Sb substituting for Ge in Au3Cu2Ge in P4/mmm (1 in 4) was studied in AM05 (remark: doubtful: it includes the strain energy of another functional's geometry), where its substitution energy equals 0.15 eV. Zn incorporated on the Al sublattice in NiAs-type AlAs in P6_3/mmc (sublattice concentration 1/18) was studied in r2SCAN+SOC (remark: doubtful: it includes the strain energy of another functional's geometry), where its substitution energy equals 0.89 eV. Within N12, I incorporated on the Se sublattice in Cu2HgSnS3Se in Cm (sublattice concentration 1/4) is found to have a substitution energy of 0.99 eV. Within PET-OMAD-S (machine-learned potential), Sn incorporated on the Ga sublattice (site 2 of 3) in La2CuGa4Al3 in C222 (sublattice concentration 1/12) is found to have a substitution energy of 0.47 eV.